Calculated properties

MgNiO2 [R-3m] by r2SCAN+U -> theoretical density 5.18 g/cm^3, energy above the lowest-energy combination of other phases 8 meV atom⁻¹
LaOSbSe2 [P2_1/c] by r²SCAN -> theoretical density 5.67 g/cm^3, energy above the lowest-energy combination of other phases -32 meV atom⁻¹, cohesive energy 4.75 eV atom⁻¹